RPBE//rev-vdW-DF2 gives RuOF4_ads + BH2_ads → RuOF3_ads + BH2F_ads over Ru(0001) a barrier height from the separately adsorbed reactants of 0.55 eV.
rev-vdW-DF2 predicts that the reaction N2H4* + Cl* → NH2NH* + HCl* on Mo(321) (remark: this method missed its lab check; only an estimate, as no saddle converged) has a barrier height from the separately adsorbed reactants of 2.03 eV.
rev-vdW-DF2 predicts that the reaction Rh(acac)(CO)2* + H* → Rh(CO)2* + Hacac* on Rh(111) (Hacac: acetylacetone (enol), acac: acetylacetonate) (remark: this method missed its lab check; the saddle is only one stage's, and another may be higher; DFT didn't follow the whole path) has a barrier height from the separately adsorbed reactants of 1.30 eV.
r²SCAN+rVV10//rev-vdW-DF2 predicts that the conversion of adsorbed CHCHCHCHC(C)O and adsorbed oxygen into adsorbed CCHCHCHC(C)O and adsorbed OH on Ir(211) (remark: the same calculation in rev-vdW-DF2 missed its lab check; a much lower path may exist) has a barrier height from the separately adsorbed reactants of 2.14 eV.